DFT results

We ran HSE06 hybrid DFT on P on Si's site next to a vacancy of O in HfSiO4 (I41/amd) (charge 0, spin 1/2, about Cs symmetry, nucleus: Si with 4 O at 1.63 Å, 7.21 Å from the atom with the most spin) (remark: this charge is never the stable one; the isotropic part lacks core polarization) and found that its smallest-magnitude principal value of the ²⁹Si hyperfine tensor is -10.0 MHz, its ²⁹Si hyperfine parameter A2 (principal values ordered by magnitude) is -10.0 MHz and its largest-magnitude principal component of A(²⁹Si) is -11.8 MHz.

We ran HSE06 hybrid DFT on B substituting for Si paired with B substituting for C (BSi–BC) in 3C-SiC (3C polytype, charge -1, spin 1/2, about C3v symmetry, nucleus: Si with 3 C at 1.89 to 1.92 Å and 1 B at 1.93 Å, 1.93 Å from the atom with the most spin, mean of 3 alike) (remark: the isotropic part lacks core polarization) and found that its smallest-magnitude principal value of the ²⁹Si hyperfine tensor is 8.48 MHz, its ²⁹Si hyperfine parameter A2 (principal values ordered by magnitude) is 12.2 MHz and its largest-magnitude principal component of A(²⁹Si) is 13.9 MHz.

When Ga substituting for Si paired with Ga substituting for Si (GaSi–GaSi) in zinc blende Si₀.₅Ge₀.₅ (F-43m, No. 216) (an ordered alloy, charge -1, spin 1/2, about C2v symmetry, nucleus: Si with 4 Ge at 2.37 to 2.41 Å, 2.37 Å from the atom with the most spin, mean of 2 alike) is calculated with HSE06 hybrid DFT (remark: the cell is far too small for this state; the isotropic part lacks core polarization), the smallest-magnitude principal value of the ²⁹Si hyperfine tensor is 4.11 MHz, the ²⁹Si hyperfine parameter A2 (principal values ordered by magnitude) is 6.96 MHz and the largest-magnitude principal component of A(²⁹Si) is 7.57 MHz.

When Se on Si's site next to interstitial O in diamond cubic Si (Fd-3m) (charge +1, spin 1/2, about Cs symmetry, nucleus: Si with 4 Si at 2.35 to 2.37 Å, 5.82 Å from the atom with the most spin, mean of 2 alike) is calculated with HSE06 hybrid DFT (remark: probably depends on the cell's size; the isotropic part lacks core polarization), the smallest-magnitude principal value of the ²⁹Si hyperfine tensor is -17.5 MHz, the ²⁹Si hyperfine parameter A2 (principal values ordered by magnitude) is -17.6 MHz and the largest-magnitude principal component of A(²⁹Si) is -19.2 MHz.